DFT results

Within r2SCAN+rVV10, MnCuZnP2 (space group P3m1) is found to have a ΔE_f of -0.25 eV per atom.
SrMnWO6 (space group #149) was studied in r2SCAN+U, where its ΔE_f equals -2.46 eV per atom.
Within r2SCAN+rVV10, LaNbSe4 (space group P-1) is found to have a volume of 23.7 Å^3/atom.
Within r2SCAN meta-GGA, the (101) surface of Fe2Ru2CuGa7 (space group C2) is found to have an E_vac − E_F of 4.60 eV.
Heusler Ru2MnGa (space group Fm-3m) was studied in r2SCAN meta-GGA, where its density equals 10.26 g/cc, its decomposition energy (negative if stable) equals -73 meV atom⁻¹, its cohesive energy equals 5.00 eV per atom and its electronic DOS g(E_F) equals 0.43 per eV per atom.
Within r2SCAN meta-GGA, a (110)-oriented TiGe2O6 surface (space group #15) is found to have an ionization potential (IP) of 7.91 eV.
Within r2SCAN meta-GGA, Mg2Al2O5 (space group #74) is found to have a magnetic moment per atom of 0.00 μ_B/atom.
Within r2SCAN+rVV10, a (100)-oriented Zn2SnTe4 surface (space group #31) is found to have a surface energy γ of 0.47 J/m².
The (11-2) surface of MoCo (space group P21/m) was studied in DFT (PBEsol), where its surface energy γ equals 2.91 J/m².
Na4CaCd3Zr2O10 (space group #1) was studied in HSE06 hybrid DFT, where its calculated direct gap E_g^dir equals 3.77 eV, its density equals 5.25 g/cc and its decomposition energy (negative if stable) equals 25 meV atom⁻¹.
Within r2SCAN+U, V3Si2O8 (space group #5) is found to have a largest altermagnetic band splitting of 0.14 eV, an avg. altermagnetic splitting ΔE_avg of 0.024 eV and a stabilization energy of the best altermagnetic state over the best non-altermagnetic state of 4.8 meV per magnetic atom.
MgRuO4 (space group I41md) was studied in HSE06 hybrid DFT, where its calculated band gap E_g equals 0.13 eV.